{"compound": "trigonal PbCoO6At", "space_group": "P312", "system": "(11-20) face, 7.8 Å thick layer", "method": "PBEsol", "remark": "doubtful: the cell isn't fully relaxed", "net magnetic moment [μB/atom]": 0.15}
{"compound": "UAs2", "space_group": "P4/nmm", "system": "(100) surface, 3.9 Å film", "method": "PBEsol", "mean distance to the nearest neighbour [Å]": 2.732, "distance between the film's outermost nuclei [Å]": 2.463, "shortest distance between two atoms [Å]": 2.732}
{"compound": "trigonal Nb6CN2", "space_group": "P312", "system": "As_N defect (site 2 of 2), 1-in-6 replacement", "method": "AM05", "remark": "doubtful: it includes the strain energy of another functional's geometry", "substitution energy [eV]": 5.23}
{"compound": "PtCu2Al", "space_group": "I-4m2", "method": "PBEsol", "density of states within about 0.4 eV of the Fermi level [states/eV per atom]": 0.343}